Calculated properties

Boltzmann equation in r²SCAN+rVV10 run on BaMgHgSb2 [P3m1] finished: Wigner coherence term as a fraction of the total lattice thermal conductivity at 300 K (r2SCAN, Boltzmann transport) = 4.25 %, r2SCAN BTE mode-averaged phonon linewidth normalized by frequency at 300 K = 2.88 %